Simulation summary

With r2SCAN, against HSE06's band edges, we obtain for an As atom occupying a Se lattice site in ordered BeSe₀.₇₅S₀.₂₅ (space group #186) a defect's deepest level, from the nearer band edge of 1.24 eV, a defect's acceptor level, above the valence-band top of 1.24 eV, a defect's classical barrier to capture of 3.00 eV and a peak energy of the acceptor's emission of 2.25 eV.
With r²SCAN, we obtain for zircon-type YAsO₄ a calculated band gap of 4.8 eV.